crystal; system; method; remark; result
rutile SnO2; Ti_i; G0W0 from r²SCAN + r²SCAN relaxation energies; "a lower state may be missing; less sure for a partly filled d or f shell; an unsure finite-size correction; the host's gap may be too narrow; a doubtful quasiparticle; not converged with the cell's size; not checked against measurements"; transition level above valence band (+4/+3) 2.22 eV
w-AlN; Si_Al-B_Al pair, lowest-energy configuration for each charge state; HSE06; not checked against measurements; "transition level above valence band (0/-1) 5.14 eV; pressure coefficient of the transition level's height above the valence band (0/-1) 17 meV/GPa; pressure coefficient of the transition level's depth below the conduction band (0/-1) 26 meV/GPa"